amorphous InGaZnO4, Ga atom (bonded to 4 O; 3.60 Å from the defect) at an O vacancy holding one H (charge -1; as H on metal; the missing O was bonded to 1 Ga and 3 Zn; nearest metals Zn at 1.8 Å, Zn at 1.9 Å, Zn at 2.0 Å, Ga at 3.0 Å and In at 3.3 Å) by DFT (r2SCAN) (remark: such values missed their lab check; a learned potential made the glass; it may ionize in a larger cell; metals trap two of the electrons, and in HSE06 such forms are almost never as stable as charge +1) -> ⁷¹Ga C_Q 18.6 MHz, EFG asymmetry parameter η 0.60